When an isolated pair of neutral Mg and Sn atoms (lowest electronic state found, spin-unrestricted) is calculated with scalar-relativistic r2SCAN, the ⟨S²⟩ value at R = 0.2 Å is 2.01, the ⟨S²⟩ value at R = 0.25 Å is 2.01, the ⟨S²⟩ value at R = 0.3 Å is 2.00, the ⟨S²⟩ value at R = 0.35 Å is 0.00, the ⟨S²⟩ value at R = 0.4 Å is 0.00 and the ⟨S²⟩ value at R = 0.45 Å is 0.00.
We ran rev-vdW-DF2 on one cobalt atom on an unsupported 1H-phase NbS$_2$ monolayer with one sulfur vacancy on the upper side (remark: not checked against measurements; a trap on the path costs more to leave; assumes that the spin changes freely) and found that its penetration barrier from above, relative to the landing site is 0.99 eV and its E$_a$ for penetration of the sheet from below, from the landing site is 1.62 eV.
When the reaction O-HfI3* + H2O → O-HfI2(OH)* + HI (co-reactant's ligand exchange; following O-H* + HfI4 → O-HfI3* + HI; the grafted Hf is bonded to one O and one OH of the surface) on α-cristobalite SiO$_2$(101) with 4.9 single Si-OH groups per nm² (cell cross-section 1.63 nm² parallel to the surface) is calculated with r2SCAN+rVV10 (remark: this method missed its lab check on barriers), the E$_a$ (relative to the adsorbed state) is 1.06 eV, the energy of the transition state above the separated reactants is -0.10 eV, the reverse barrier height with respect to an intermediate is 0.34 eV and the overall energy barrier including desorption (largest rise from any state to a later one) is 1.22 eV.
When the product complex of the gas-phase reaction C6H5NH2 + Si(OH)3(Si(OH)3) → SiH(OH)3 + Si(OH)3(NHC6H5) (singlet; second reactant: a molecular model of an oxygen vacancy, which is an Si-Si bond; surface modeled: silica) is calculated with ωB97X-D3(BJ), the S − ΣS(free reactants) at 298 K, 1 bar is -191.7 J/(mol K) and the q$_{Hirshfeld}$ (first reactant fragment) is -0.17 e.
We ran DFT-LDA on monoclinic (P21/c) Hf0.5Zr0.5O2 with Ca on 6.25% of the cation sites and compensating vacancies on 3.12% of the O sites (clamped to the polar phase's (001) plane at -2% biaxial strain, in its own lowest orientation, one quasi-random Hf15Zr15Ca2O62 cell) (remark: not checked against measurements) and found that its average clamped static dielectric constant is 17.2, its static ε^S$_{33}$ in the film frame, long axis along the normal and twofold axis in the plane is 14.9, its mean electronic dielectric constant is 5.04, its lowest principal low-frequency permittivity at constant strain, electronic plus ionic is 14.7, its middle principal static relative permittivity at fixed strain is 17.9 and its maximum principal static dielectric constant, strain-clamped is 18.9.
When Pt$_3$Bi$_2$S$_2$ [No. 199] (r2SCAN lattice parameters and atomic positions) is calculated with HSE, the average Fermi velocity is 7.71 ×10⁵ m/s.
We ran transition-state theory on rev-vdW-DF2//r2SCAN+rVV10 (no better than guessing on published processes) on the initial uptake of MoCl5 after the inhibitor bis(dimethylamino)dimethylsilane (100 Pa; a full layer wherever it stays) on clean Mo(110) vs. a-Si$_3$N$_4$ bearing 4.3 NH$_2$/nm² and 4.3 NH/nm² (precursor pressure of 10 Pa) (remark: this method missed its lab check on sticking probabilities; first steps on ideal surfaces, not a film's selectivity; one patch of a glass that a learned potential made; the slab has a lower form; this approach missed its lab check on selectivity; uptake on Mo(110) is rough; uptake on Si3N4 may be too high) and found that its log10[uptake rate on Mo(110) / uptake rate on Si$_3$N$_4$] at 250 °C is 0.0 and its log10[uptake rate on Mo(110) / uptake rate on Si$_3$N$_4$] at 400 °C is 0.5.
We ran a collision-limit estimate on PBE0-D3(BJ) with Lindemann falloff on the gas-phase reaction NbI3 → NbI2 + I (remark: not checked against measurements) and found that its log k upper limit (base 10, k in s⁻¹) at 300 °C and 100 Pa N$_2$ is -12.5.
When an yttrium substitutional on carbon in 4H-SiC (4H structure, yttrium shifted off the quasicubic carbon site to an interstitial-like position next to the vacancy, charge state +3) is calculated with r²SCAN, the shortest Y–Si distance among the neighbors of Y and of its initial site is 2.36 angstrom, the Y–Si bond-stretching force constant (closest Si atom among the neighbours of Y and of its original site) is 14.9 eV/Å², the distance r(Y–Si) to the 2nd nearest of the Si atoms adjacent to Y or to its site before relaxation is 2.38 angstrom, the longitudinal force constant between Y and the 2nd nearest of the Si atoms neighboring it or its starting site is 16.8 eV/Å², the length of each of the 2 shortest Y–C contacts, counting neighbors of Y and of its unrelaxed position is 2.43 angstrom and the Y–C stretching force constant for the 2 nearest C atoms among the neighbors of Y and of its initial site is 5.8 eV/Å².
When O incorporated interstitially at the interface of a commensurate heterostructure of tetragonal MoSi$_2$(110) and Ta-terminated WC-type TaN(0001) (0.71 nm² of interface per solute atom, surface cell ratio 4:9, relative rotation 0.1°, residual TaN strain 2.8% / 2.5%) is calculated with RPBE (remark: the same calculation in r2SCAN missed its lab check; an idealized interface, with no sites tried inside the TaN; the conductor would break within itself first), the Rice-Wang change in work of separation per solute atom, solute on the TaN fracture surface (negative if embrittling) is -2.71 eV.
When layered hexagonal (held flat) AlN with Sc on 45.8% of the cation sites (stress-free, one quasi-random Al26Sc22N48 cell) is calculated with HSE06 on r2SCAN+rVV10 geometries (remark: not checked against measurements), the energy relative to the wurtzite phase is 21.3 meV per formula unit.
We ran r2SCAN+rVV10//rev-vdW-DF2 on the reaction Rh(CH2CHCH2)3* + O* → Rh(CH2CHCH2)2* + CH2CHCH2O* on Rh(111) (remark: the same calculation in rev-vdW-DF2 missed its lab check; a lower path, on which other bonds change too, may exist; only an estimate, as no saddle converged; the slab's lower magnetic state isn't used) and found that its transition-state energy relative to the separately adsorbed reactants is 0.22 eV.
When the reaction [C4H9S]* + Hf(NEtMe)4 → NEtMe* + [C4H9S]Hf(NEtMe)3 (Hf(NEtMe)4 = tetrakis(ethylmethylamido)hafnium) at a full inhibitor layer of butanethiol (bound by BuSH → C4H9S* + ½ H2; 5.7 per nm²) on clean Ru(0001) surface (lateral cell area 1.57 nm², under 10 Pa of gas) is calculated with transition-state theory on r2SCAN+rVV10 (remark: not checked against measurements; a surface atom is drawn up, over an unknown barrier; an inhibitor lifts off the surface, over an unknown barrier; from a constrained structure, not a true saddle; the final products' energy is unknown; with estimated vibrations), the lg(r$_{net}$ / s⁻¹) per site, competing pathways excluded, T = 150 °C is -90.1, the lg(r$_{net}$ / s⁻¹) per site, competing pathways excluded, T = 250 °C is -74.2 and the lg(r$_{net}$ / s⁻¹) per site, competing pathways excluded, T = 350 °C is -63.4.
We ran r2SCAN + Boltzmann transport with a constant mean free path on Cu$_2$TiAl [No. 225] (r2SCAN lattice parameters and atomic positions) (remark: this method missed its lab check) and found that its apparent carrier conc. n$_{Hall}$ at 295 K (from magnitude of avg. R$_H$) is 3.17 ×10²² cm⁻³ and its μ$_H$(295 K) per nm of mean free path is 1.71 cm² V⁻¹ s⁻¹.
When dissociation of adsorbed SiHI into adsorbed SiI and an adsorbed H atom on Si-terminated IrSi(011) (axes b < a < c) is calculated with optB88-vdW//rev-vdW-DF2 (remark: the same calculation in rev-vdW-DF2 missed its lab check; the saddle has no imaginary mode on a rigid slab), the barrier height from the adsorbed reactant to the transition state is 0.43 eV.
When a surface Mo atom (bonded to 10 Mo, and to Cl and Si of the adsorbate; 0.1 Å above the adsorbate-free surface's top heavy atom) beside the adsorbed product of the step SiH2Cl* → SiH2* + Cl* (earlier: SiH2Cl2 dissociates at its bond to Cl) on bare Mo(110) (coverage 0.89 per nm²) is calculated with PBEsol ΔSCF on r2SCAN+rVV10 geometries (remark: its lab check passed, but had no case like this; the product may have lower forms), the Mo 3d5/2 BE (vs. E$_F$, one-point calibration to experiment) is 227.86 eV and the Mo 3d5/2 CLS relative to the substrate component is -0.04 eV.